We ran PBEsol on Ti₂AlC MAX phase (remark: doubtful: it includes the strain energy of another functional's geometry) and found that its enthalpy of formation is -0.8 eV per atom.
We ran revTPSS on CdCoSn₂O₆ in R3 (remark: doubtful: it includes the strain energy of another functional's geometry) and found that its enthalpy of formation is -1.4 eV per atom.
Measurements on TiSi2 (Fddd) find a formation enthalpy of -42.9 kcal/mol (298 K). We ran PBEsol on C54 TiSi₂ (remark: doubtful: it includes the strain energy of another functional's geometry) and found that its enthalpy of formation is -0.7 eV per atom.
When Zr2CN in P4/mmm is calculated with PET-OMAD-S (machine-learned potential), the enthalpy of formation is -1.5 eV per atom.
When GeBiSbTe₄ in Pm is calculated with rev-vdW-DF2, the enthalpy of formation is -0.1 eV per atom.
We ran SevenNet-l3i5 (machine-learned potential) on an isolated sheet of TiVSe₂Te₂ in Pm (1L) (remark: doubtful: it includes the strain energy of another functional's geometry) and found that its enthalpy of formation is -0.7 eV per atom.
In experiments on CoPt (P4/mmm), the formation enthalpy is -26.8 kJ/mol (ordered). We ran PBEsol on CoPt in Pmma and found that its enthalpy of formation is -0.1 eV per atom.
We ran r2SCAN+D3(BJ) on an isolated sheet of In₃GaSe₃S in Pm (1L) and found that its enthalpy of formation is -0.6 eV per atom.